First-principles data

Q: What does r2SCAN give for NbNi4Pt (F-43m, #216)?
A: The nearest-neighbour Ni–Ni distance is 2.34 angstrom, the first-neighbor distance r(Nb–Ni) is 2.75 angstrom and the first-neighbor distance r(Ni–Pt) is 2.75 angstrom.